Computed values

[PBEsol on rescaled r²SCAN geometries] rhodium silicide RhSi (Pnma), free-standing [100] nanowire (d = 0.94 nm), 28-atom Rh14Si14 repeat unit (remark: not checked against measurements; partly reconstructed from the ideal cut): excess energy over the bulk crystal (0 K) = 0.744 eV/atom, excess energy per nominal surface area (0 K) = 2.06 J/m²
[PBEsol on rescaled r²SCAN geometries] vanadium silicide VSi2 (P6_222), substrate-free layer, 0.74 nm thick, parallel to the (10-11) plane, 16 atomic planes, both surfaces truncated at the Si plane 0.60 Å above the next Si plane (remark: not checked against measurements): excess energy over the bulk crystal (0 K, surplus atoms referred to diamond Si) = 0.476 eV/atom, excess energy per nominal surface area (0 K, surplus atoms referred to diamond Si) = 2.27 J/m²
[PBEsol on rescaled r²SCAN geometries] Rh (Fm-3m), free-standing [110] nanowire (d = 1.67 nm), 43 atoms per unit cell (remark: not checked against measurements): excess energy over the bulk crystal (0 K) = 0.552 eV/atom, excess energy per nominal surface area (0 K) = 2.73 J/m²
[RPBE on rescaled r²SCAN geometries] tantalum carbide TaC (Fm-3m), free-standing [100] nanowire (d = 0.44 nm), 6-atom Ta3C3 repeat unit (remark: not checked against measurements): excess energy over the bulk crystal (0 K) = 1.798 eV/atom, excess energy per nominal surface area (0 K) = 2.78 J/m²